First-principles data

We ran r²SCAN+rVV10 on B-doped layered hexagonal Ga0.75Sc0.25N (8.33% of cation sites, layers held flat) (zero stress, one Ga32Sc12B4N48 special quasirandom structure (SQS)) (remark: not checked against measurements) and found that its energy relative to the wurtzite phase is 253.3 meV per formula unit.
We ran DFT (LDA) on a zb-GaN supercell with Zn substituted at 12.5% of the cation positions and 4.17% of the N positions emptied to compensate (zero stress, one Ga42Zn6N46 special quasirandom structure (SQS)) (remark: not checked against measurements) and found that its energy relative to the wurtzite phase is 27.8 meV per formula unit.
We ran DFT-PBEsol on layered hexagonal (held flat) Al0.83Sc0.17N with Gd on 8.33% of the cation sites (stress-free, one quasi-random Al36Sc8Gd4N48 cell) (remark: not checked against measurements) and found that its energy relative to the wurtzite phase is 128.6 meV per formula unit.
We ran r²SCAN+rVV10 on rock salt AlN with B on 20.8% of the cation sites (stress-free, one quasi-random Al38B10N48 cell) (remark: this method missed its lab check) and found that its energy relative to the wurtzite phase is 456.6 meV per formula unit.